Task: estimate the HSE06 result for orthorhombic CuAgO2 (Pmmm, #47) (remark: doubtful: the run may have ended in a false, metastable or unconverged electronic or spin state).
Answer: average DOS within approximately ±0.2 eV of the Fermi level 0.343 states/eV per atom and average Fermi velocity 3.247 10⁵ m/s

Task: estimate the TM result for trigonal Tl3Pd2 (P-3m1, #164).
Answer: average DOS within approximately ±0.2 eV of the Fermi level 0.296 states/eV per atom

Q: What does HISS+SOC give for Ta3NbW2Mo2 (Pmm2)?
A: The average DOS within approximately ±0.2 eV of the Fermi level is 0.623 states/eV per atom.

Q: What does r²SCAN-L give for orthorhombic hafnium monoboride (Cmcm, #63)?
A: The average DOS within approximately ±0.2 eV of the Fermi level is 0.441 states/eV per atom and the average Fermi velocity is 4.875 10⁵ m/s.

Q: What does HSE06 give for Pd3In (Pm-3m)?
A: The average DOS within approximately ±0.2 eV of the Fermi level is 0.417 states/eV per atom and the average Fermi velocity is 6.505 10⁵ m/s.

Q: What does LDA give for trigonal NiAsTe (P3m1, #156)?
A: The average DOS within approximately ±0.2 eV of the Fermi level is 0.420 states/eV per atom and the average Fermi velocity is 7.625 10⁵ m/s.

Task: estimate the PBEsol result for tetragonal Au2RhSc (P4/mmm, #123) (uniaxial strain ∥ [110]: +3%).
Answer: average DOS within approximately ±0.2 eV of the Fermi level 0.129 states/eV per atom, E_strain 5.360 meV atom⁻¹ and uniaxial stress (tension positive) 3.633 GPa

Task: estimate the optB88-vdW result for orthorhombic IrMn2B2 (Cmmm, #65).
Answer: average DOS within approximately ±0.2 eV of the Fermi level 0.830 states/eV per atom, spin polarisation in the vicinity of the Fermi level 6.76 % and max. atomic spin moment ms 2.401 μ_B

Q: What does vdW-DF2 give for cubic SnPt2Y (Fm-3m, #225)?
A: The average DOS within approximately ±0.2 eV of the Fermi level is 0.507 states/eV per atom and the average Fermi velocity is 6.927 10⁵ m/s.

Task: estimate the PBEsol result for rhombohedral ordered Nb0.5Ta0.5C (R-3m, #166).
Answer: average DOS within approximately ±0.2 eV of the Fermi level 0.338 states/eV per atom, average Fermi velocity 7.488 10⁵ m/s, direction-averaged Drude plasma frequency 7.223 eV, in-plane Drude plasma frequency 7.418 eV, ωp ∥ c 6.817 eV and mean ρ0 × λ over crystal directions 7.903 10⁻¹⁶ Ω m²

Task: estimate the LDA result for half-Heusler CuMgBi (F-43m).
Answer: average DOS within approximately ±0.2 eV of the Fermi level 0.196 states/eV per atom and average Fermi velocity 7.962 10⁵ m/s

Task: estimate the r²SCAN result for ZrTi2InB (P4/mmm).
Answer: average DOS within approximately ±0.2 eV of the Fermi level 0.659 states/eV per atom, direction-averaged Drude plasma frequency 3.157 eV, in-plane Drude plasma frequency 3.091 eV, ωp ∥ c 3.285 eV, mean ρ0 × λ over crystal directions 15.76 10⁻¹⁶ Ω m² and bulk resistivity × MFP, basal plane 15.87 10⁻¹⁶ Ω m²

Q: What does r²SCAN+D3(BJ) give for trigonal Al3Cu2 (P-3m1, #164) (shear strain of +2.4% between the [11-20] and [0001] directions)?
A: The average DOS within approximately ±0.2 eV of the Fermi level is 0.216 states/eV per atom.

Q: What does HSE06 give for rhombohedral NiIrSi4 (R-3m, #166)?
A: The average DOS within approximately ±0.2 eV of the Fermi level is 0.156 states/eV per atom, the G_Hill is 47.97 GPa, the modulus of elasticity (Hill average) is 132.3 GPa, the elastic tensor component C11 is 247.2 GPa, the elastic tensor component C12 is 153.8 GPa and the elastic tensor component C13 is 136.8 GPa.

Q: What does r²SCAN give for tetragonal GaCo2Y3 (P4/mmm, #123)?
A: The average DOS within approximately ±0.2 eV of the Fermi level is 0.492 states/eV per atom, the spin polarisation in the vicinity of the Fermi level is -2.38 % and the max. atomic spin moment ms is 1.480 μ_B.

Task: estimate the r²SCAN+SOC result for cubic IrNbTaTi (F-43m, #216) (ε_biax = -1% in the (001) plane).
Answer: average DOS within approximately ±0.2 eV of the Fermi level 0.712 states/eV per atom, average Fermi velocity 3.657 10⁵ m/s, E_strain 3.762 meV atom⁻¹ and half-trace of the in-plane stress tensor (compression negative) -3.806 GPa

Q: What does rev-vdW-DF2 give for tetragonal VTiHf2N (P4/mmm, #123) (in the unit cell of Hf2TiTaN)?
A: The average DOS within approximately ±0.2 eV of the Fermi level is 0.903 states/eV per atom and the max. atomic spin moment ms is 0.000 μ_B.

Q: What does HSE03 give for Hf4N (Pm-3m) (-1.5% uniaxial strain along [001])?
A: The average DOS within approximately ±0.2 eV of the Fermi level is 0.819 states/eV per atom, the E_strain is 2.354 meV atom⁻¹ and the uniaxial stress (tension positive) is -2.793 GPa.

Task: estimate the rMS-RPBEl result for cubic PdLiP (F-43m, #216).
Answer: average DOS within approximately ±0.2 eV of the Fermi level 0.518 states/eV per atom and average Fermi velocity 7.290 10⁵ m/s

Task: estimate the HISS result for tetragonal Sn3AgEu (I4mm, #107).
Answer: average DOS within approximately ±0.2 eV of the Fermi level 0.242 states/eV per atom, spin polarisation in the vicinity of the Fermi level 6.11 % and max. atomic spin moment ms 7.042 μ_B

Task: estimate the HISS result for Ti2B (R3m).
Answer: average DOS within approximately ±0.2 eV of the Fermi level 0.415 states/eV per atom

Q: What does r²SCAN-L give for trigonal Sc6O (P-31m, #162)?
A: The average DOS within approximately ±0.2 eV of the Fermi level is 1.505 states/eV per atom.

Q: What does r²SCAN+SOC give for tetragonal Ni2YMg2 (I4/mmm, #139)?
A: The average DOS within approximately ±0.2 eV of the Fermi level is 0.609 states/eV per atom.

Task: estimate the AM05 result for tetragonal NiRh2Zr (P4/mmm, #123).
Answer: average DOS within approximately ±0.2 eV of the Fermi level 1.082 states/eV per atom and average Fermi velocity 3.075 10⁵ m/s

Q: What does vdW-DF3-opt2 give for hexagonal CdCaSi (P6_3/mmc, #194)?
A: The average DOS within approximately ±0.2 eV of the Fermi level is 0.168 states/eV per atom.

Task: estimate the MS-B86bl result for rhombohedral CrPbF6 (R-3, #148) (in the unit cell of CaCrF6).
Answer: average DOS within approximately ±0.2 eV of the Fermi level 0.811 states/eV per atom, spin polarisation in the vicinity of the Fermi level 100 % and max. atomic spin moment ms 2.023 μ_B

Task: estimate the v2-sregTM result for cubic WFeCa2O6 (Fm-3m, #225) (remark: doubtful: the run may have ended in a false, metastable or unconverged electronic or spin state).
Answer: average DOS within approximately ±0.2 eV of the Fermi level 0.572 states/eV per atom, spin polarisation in the vicinity of the Fermi level -32.09 % and max. atomic spin moment ms 1.905 μ_B

Task: estimate the r²SCAN result for tetragonal Pd5SiP (P4/mmm, #123).
Answer: average DOS within approximately ±0.2 eV of the Fermi level 0.442 states/eV per atom

Task: estimate the revTPSS result for tetragonal Al3Ru2 (I4/mmm, #139) (-4.5% (110) biaxial strain, out-of-plane dimension fixed).
Answer: average DOS within approximately ±0.2 eV of the Fermi level 0.238 states/eV per atom, E_strain 92.23 meV atom⁻¹ and half-trace of the in-plane stress tensor (compression negative) -27.41 GPa

Q: What does r²SCAN+SOC give for cubic GaIr2V (Fm-3m, #225)?
A: The average DOS within approximately ±0.2 eV of the Fermi level is 0.913 states/eV per atom, the max. atomic spin moment ms is 1.622 μ_B and the highest atom-resolved orbital moment mL in absolute value is 0.037 μ_B.

Q: What does optB88-vdW give for trigonal MoV5 (P-3m1, #164)?
A: The average DOS within approximately ±0.2 eV of the Fermi level is 1.500 states/eV per atom.

Q: What does HSE12 give for InCu (Pmma)?
A: The average DOS within approximately ±0.2 eV of the Fermi level is 0.199 states/eV per atom and the average Fermi velocity is 11.89 10⁵ m/s.